Simulation summary

Within rev-vdW-DF2, CH2NH adsorbed at the Ni-terminated (100) face of δ-Ni2Si, with axes b < a < c is found to have a zero-point energy change on adsorption of 0.08 eV, a net Bader charge on the adsorbate of -0.55 e, a work function change on adsorption (one adsorbate per 1.05 nm²) of -0.54 eV and a highest harmonic wavenumber of the adsorbate of 3351 cm-1.
Hdmap adsorbed on Al-terminated θ-CuAl2(001) (Hdmap: 1-dimethylamino-2-propanol) was studied in rev-vdW-DF2, where its zero-point energy change on adsorption equals 0.04 eV, its net Bader charge on the adsorbate equals -0.31 e, its work function change on adsorption (one adsorbate per 1.46 nm²) equals -1.08 eV and its highest harmonic wavenumber of the adsorbate equals 3024 cm-1.
MoOCl2/Mo(111) was studied in rev-vdW-DF2, where its zero-point energy change on adsorption equals 0.04 eV, its net Bader charge on the adsorbate equals -1.43 e, its work function change on adsorption (one adsorbate per 1.2 nm²) equals 0.40 eV and its highest harmonic wavenumber of the adsorbate equals 510 cm-1.
CH3NC(CH3)NCO/Cu(111) was studied in rev-vdW-DF2, where its zero-point energy change on adsorption equals 0.01 eV, its net Bader charge on the adsorbate equals -0.66 e, its work function change on adsorption (one adsorbate per 0.9 nm²) equals -0.76 eV and its highest harmonic wavenumber of the adsorbate equals 3065 cm-1.
AlH2(acac) adsorbed on Al/Co-terminated CoAl(110) (acac: acetylacetonate) was studied in rev-vdW-DF2 (remark: some starts fell apart, so it may be short-lived), where its zero-point energy change on adsorption equals 0.01 eV, its net Bader charge on the adsorbate equals 0.44 e, its work function change on adsorption (one adsorbate per 0.91 nm²) equals -1.65 eV and its highest harmonic wavenumber of the adsorbate equals 3118 cm-1.
SiHI3 adsorbed on Si-terminated t-MoSi2(112) was studied in rev-vdW-DF2 (remark: a pose with a barely broken bond is lower; some starts fell apart, so it may be short-lived), where its zero-point energy change on adsorption equals 0.01 eV, its net Bader charge on the adsorbate equals 0.02 e, its work function change on adsorption (one adsorbate per 1.24 nm²) equals -0.40 eV and its highest harmonic wavenumber of the adsorbate equals 2165 cm-1.
Within rev-vdW-DF2, MoOI3 adsorbate on Mo3Si(110), Si-terminated is found to have a zero-point energy change on adsorption of 0.03 eV, a net Bader charge on the adsorbate of -1.73 e, a work function change on adsorption (one adsorbate per 1.35 nm²) of 0.22 eV and a highest harmonic wavenumber of the adsorbate of 594 cm-1.
Within rev-vdW-DF2, WOI4 adsorbed on Si-terminated t-WSi2(112) (remark: the surface itself rearranges; some starts fell apart, so it may be short-lived) is found to have a zero-point energy change on adsorption of 0.01 eV, a net Bader charge on the adsorbate of -1.37 e, a work function change on adsorption (one adsorbate per 1.24 nm²) of 0.42 eV and a highest harmonic wavenumber of the adsorbate of 590 cm-1.
CH3CH(CH3)CH3* on Al/Sc-terminated Al3Sc(111) was studied in rev-vdW-DF2, where its zero-point energy change on adsorption equals -0.01 eV, its net Bader charge on the adsorbate equals -0.07 e, its work function change on adsorption (one adsorbate per 1.16 nm²) equals -0.23 eV and its highest harmonic wavenumber of the adsorbate equals 2996 cm-1.
Within rev-vdW-DF2, NHNH/Rh(111) is found to have a zero-point energy change on adsorption of 0.05 eV, a net Bader charge on the adsorbate of -0.33 e, a work function change on adsorption (one adsorbate per 1.01 nm²) of -0.77 eV and a highest harmonic wavenumber of the adsorbate of 3309 cm-1.
CH3 on the Si-terminated C49-TiSi2(021) surface (a < c < b) was studied in rev-vdW-DF2, where its zero-point energy change on adsorption equals 0.15 eV, its net Bader charge on the adsorbate equals -0.67 e, its work function change on adsorption (one adsorbate per 1.36 nm²) equals -0.25 eV and its highest harmonic wavenumber of the adsorbate equals 3028 cm-1.
a cyclo[C(CHCH3)CHCHCHCH] adsorbate on CsCl-type RuSi(110), Ru/Si-terminated was studied in rev-vdW-DF2, where its zero-point energy change on adsorption equals 0.02 eV, its net Bader charge on the adsorbate equals -0.25 e, its work function change on adsorption (one adsorbate per 0.97 nm²) equals -0.95 eV and its highest harmonic wavenumber of the adsorbate equals 3117 cm-1.
HCl on Si-terminated MnP-type RhSi(011), axes b < a < c was studied in rev-vdW-DF2, where its zero-point energy change on adsorption equals 0.01 eV, its net Bader charge on the adsorbate equals -0.10 e, its work function change on adsorption (one adsorbate per 1.58 nm²) equals 0.22 eV and its highest harmonic wavenumber of the adsorbate equals 2194 cm-1.
AlHF2/Ir(111) was studied in rev-vdW-DF2 (remark: a bond is so stretched that an adsorbate may be little more than its pieces), where its zero-point energy change on adsorption equals 0.04 eV, its net Bader charge on the adsorbate equals 0.51 e, its work function change on adsorption (one adsorbate per 1.03 nm²) equals 0.52 eV and its highest harmonic wavenumber of the adsorbate equals 2018 cm-1.
Within rev-vdW-DF2, I atom adsorbed on the Ru(0001) surface is found to have a zero-point energy change on adsorption of 0.02 eV, a net Bader charge on the adsorbate of -0.13 e, a work function change on adsorption (one adsorbate per 1.02 nm²) of -0.36 eV and a highest harmonic wavenumber of the adsorbate of 133 cm-1.
Within rev-vdW-DF2, TaBr5 adsorbate on TaSi2(10-12), Si-terminated (remark: some starts fell apart, so it may be short-lived) is found to have a zero-point energy change on adsorption of 0.02 eV, a net Bader charge on the adsorbate of -1.09 e, a work function change on adsorption (one adsorbate per 1.53 nm²) of 0.42 eV and a highest harmonic wavenumber of the adsorbate of 192 cm-1.
Al(CH3)F2 adsorbed on Al/Ni-terminated NiAl(110) was studied in rev-vdW-DF2, where its zero-point energy change on adsorption equals 0.02 eV, its net Bader charge on the adsorbate equals -0.35 e, its work function change on adsorption (one adsorbate per 0.94 nm²) equals -0.06 eV and its highest harmonic wavenumber of the adsorbate equals 3015 cm-1.
PH3 adsorbed on Mo/N-terminated β-Mo2N(001) was studied in rev-vdW-DF2, where its zero-point energy change on adsorption equals 0.08 eV, its net Bader charge on the adsorbate equals 0.00 e, its work function change on adsorption (one adsorbate per 1.08 nm²) equals -0.38 eV and its highest harmonic wavenumber of the adsorbate equals 2326 cm-1.
EtCpH adsorbed on Ni(111) (EtCpH: 1-ethylcyclopentadiene) was studied in rev-vdW-DF2, where its zero-point energy change on adsorption equals -0.04 eV, its net Bader charge on the adsorbate equals -0.27 e, its work function change on adsorption (one adsorbate per 0.85 nm²) equals -1.17 eV and its highest harmonic wavenumber of the adsorbate equals 3057 cm-1.
CH3C(CH3)O* on Si/Ti-terminated Ti5Si3(0001) was studied in rev-vdW-DF2 (remark: the program warned about an electronic state), where its zero-point energy change on adsorption equals 0.02 eV, its net Bader charge on the adsorbate equals -1.08 e, its work function change on adsorption (one adsorbate per 1.44 nm²) equals -0.24 eV and its highest harmonic wavenumber of the adsorbate equals 3003 cm-1.
Within rev-vdW-DF2, AlH2(iPr-amd) adsorbed on Co(0001) (iPr-amd: N,N'-diisopropylacetamidinate) is found to have a zero-point energy change on adsorption of -0.01 eV, a net Bader charge on the adsorbate of 0.43 e, a work function change on adsorption (one adsorbate per 1.33 nm²) of -1.45 eV and a highest harmonic wavenumber of the adsorbate of 3149 cm-1.
NbF3 adsorbate on NbSi2(10-12), Si-terminated was studied in rev-vdW-DF2 (remark: the surface itself rearranges; some starts fell apart, so it may be short-lived), where its zero-point energy change on adsorption equals 0.04 eV, its net Bader charge on the adsorbate equals -0.30 e, its work function change on adsorption (one adsorbate per 1.53 nm²) equals 0.33 eV and its highest harmonic wavenumber of the adsorbate equals 608 cm-1.
MoOBr2 adsorbate on Mo5Si3(110), Si-terminated was studied in rev-vdW-DF2, where its zero-point energy change on adsorption equals 0.04 eV, its net Bader charge on the adsorbate equals -1.48 e, its work function change on adsorption (one adsorbate per 1.01 nm²) equals -0.13 eV and its highest harmonic wavenumber of the adsorbate equals 639 cm-1.
Al(Me-amd)(C2H5)2 adsorbed on Al-terminated RuAl(100) (Me-amd: N,N'-dimethylacetamidinate) was studied in rev-vdW-DF2, where its zero-point energy change on adsorption equals 0.06 eV, its net Bader charge on the adsorbate equals -0.55 e, its work function change on adsorption (one adsorbate per 1.61 nm²) equals -0.64 eV and its highest harmonic wavenumber of the adsorbate equals 3071 cm-1.
Al(CH3CH(CH3)O)Cl2 adsorbed on Al-terminated Al3Ti(110) was studied in rev-vdW-DF2, where its zero-point energy change on adsorption equals 0.01 eV, its net Bader charge on the adsorbate equals -1.18 e, its work function change on adsorption (one adsorbate per 1.4 nm²) equals 0.04 eV and its highest harmonic wavenumber of the adsorbate equals 3023 cm-1.
Within rev-vdW-DF2, HI adsorbate on PtSi(011) with Si termination, indexed with axes b < a < c (remark: some starts fell apart, so it may be short-lived) is found to have a zero-point energy change on adsorption of 0.02 eV, a net Bader charge on the adsorbate of 0.00 e, a work function change on adsorption (one adsorbate per 1.58 nm²) of -0.17 eV and a highest harmonic wavenumber of the adsorbate of 2129 cm-1.
Within rev-vdW-DF2, C6H6 adsorbed on Al-terminated γ-TiAl(110) is found to have a zero-point energy change on adsorption of 0.02 eV, a net Bader charge on the adsorbate of -0.04 e, a work function change on adsorption (one adsorbate per 1.37 nm²) of -0.26 eV and a highest harmonic wavenumber of the adsorbate of 3099 cm-1.
Co(acac)2 adsorbed on Co/Si-terminated CoSi(100) (acac: acetylacetonate) was studied in rev-vdW-DF2, where its zero-point energy change on adsorption equals 0 eV, its net Bader charge on the adsorbate equals -0.31 e, its work function change on adsorption (one adsorbate per 1.56 nm²) equals -0.92 eV and its highest harmonic wavenumber of the adsorbate equals 3099 cm-1.
Within rev-vdW-DF2, Al(CH2CHCH2)Cl2* on Al/Rh-terminated RhAl(110) is found to have a zero-point energy change on adsorption of 0.01 eV, a net Bader charge on the adsorbate of -0.09 e, a work function change on adsorption (one adsorbate per 1.01 nm²) of 0.23 eV and a highest harmonic wavenumber of the adsorbate of 3076 cm-1.
HiPr-amd adsorbed on Si-terminated NiSi2(111) (HiPr-amd: N,N'-diisopropylacetamidine) was studied in rev-vdW-DF2, where its zero-point energy change on adsorption equals 0.07 eV, its net Bader charge on the adsorbate equals -0.11 e, its work function change on adsorption (one adsorbate per 1.54 nm²) equals -1.39 eV and its highest harmonic wavenumber of the adsorbate equals 3170 cm-1.
cyclo[CH2CH2CH2CH2CH2]/IrSi(011), Si-terminated (axes b < a < c) was studied in rev-vdW-DF2, where its zero-point energy change on adsorption equals -0.02 eV, its net Bader charge on the adsorbate equals -0.03 e, its work function change on adsorption (one adsorbate per 1.57 nm²) equals -0.21 eV and its highest harmonic wavenumber of the adsorbate equals 2990 cm-1.
Within rev-vdW-DF2, SiCl2(CH3)2 adsorbed on W(110) is found to have a zero-point energy change on adsorption of 0 eV, a net Bader charge on the adsorbate of -0.06 e, a work function change on adsorption (one adsorbate per 1.14 nm²) of -1.42 eV and a highest harmonic wavenumber of the adsorbate of 3038 cm-1.